Computed values

HSE gives the complex formed by lanthanum at the hafnium position and a missing oxygen atom in m-HfO2 (most favourable atomic arrangement for each defect charge) (remark: not checked against measurements) a ΔE_f (q = -1, E_F = E_VBM) at a hydrostatic volume change ΔV/V_0 = -1.5% of 188 meV, a ΔE_f (q = -1, E_F = E_VBM) at a hydrostatic volume change ΔV/V_0 = +1.5% of -184 meV, an E_form(ε_biax = -2%) − E_form(ε_biax = 0), (001) plane, q = -1, E_F = E_V of 413 meV, an E_form(ε_biax = +2%) − E_form(ε_biax = 0), (001) plane, q = -1, E_F = E_V of -403 meV, a ΔE_f (q = -1, E_F = E_VBM) at -1% strain under uniaxial stress along [100] of 82 meV and a ΔE_f (q = -1, E_F = E_VBM) at +1% strain under uniaxial stress along [100] of -90 meV.

HSE gives the complex formed by an arsenic antisite on the gallium site and sulfur at the arsenic position in GaAs (most favourable atomic arrangement for each defect charge) a ΔE_f (q = +1, E_F = E_VBM) at a hydrostatic volume change ΔV/V_0 = -1.5% of 34 meV, a ΔE_f (q = +1, E_F = E_VBM) at a hydrostatic volume change ΔV/V_0 = +1.5% of -34 meV, a change in defect formation energy at -2% biaxial strain in the (001) plane, most favorable orientation, charge state +1, Fermi level at the VBM of 109 meV, a change in defect formation energy at +2% biaxial strain in the (001) plane, most favorable orientation, charge state +1, Fermi level at the VBM of 67 meV, a formation enthalpy change of the defect in charge state +1 with uniaxial loading along [110] to -1% strain, preferred orientation, Fermi energy at the valence-band edge of 18 meV and a formation enthalpy change of the defect in charge state +1 with uniaxial loading along [110] to +1% strain, preferred orientation, Fermi energy at the valence-band edge of -36 meV.

HSE gives the complex formed by germanium at the silicon position and magnesium at the silicon position in alpha-quartz SiO2 (most favourable atomic arrangement for each defect charge) (remark: depends on the cell's size; not checked against measurements) a formation energy relative to the unstrained crystal at -1.5% hydrostatic volume strain, defect charge 0 of 87 meV, a formation energy relative to the unstrained crystal at +1.5% hydrostatic volume strain, defect charge 0 of -89 meV, an E_form(ε_biax = -2%) − E_form(ε_biax = 0), (001) plane, q = 0 of 294 meV, an E_form(ε_biax = +2%) − E_form(ε_biax = 0), (001) plane, q = 0 of -329 meV, a strain-induced shift in formation energy for the lowest-energy defect orientation, uniaxial stress along [100], -1% strain, q = 0 of 13 meV and a strain-induced shift in formation energy for the lowest-energy defect orientation, uniaxial stress along [100], +1% strain, q = 0 of -126 meV.